Calculated properties

| Formula | Space group | Case | Functional | Result |
|---|---|---|---|---|
| Sc7Te | Cmcm | - | GAM | DOS within ~0.4 eV of E_F 1.300 states/eV per atom |
| HPbOI | C2/m | sheet, N = 3 layers | r2SCAN+rVV10 | electron affinity χ 3.5 eV |
| NiGaO3 | - | (001) film, about 9 Å thick ({0001} on the underlying hexagonal axes) | r2SCAN meta-GGA | net magnetization 0.2 μB/atom |
| Ti4Ni2O | Fd-3m | platinum replacing nickel, substituted fraction x = 1/8 | HSE06 hybrid DFT | DOS within ~0.4 eV of E_F 0.409 states/eV per atom; spin polarization P close to the Fermi level -0.65 %; total spin magnetic moment of the cell 8.092 μ_B; maximum atom-resolved spin moment 0.538 μ_B |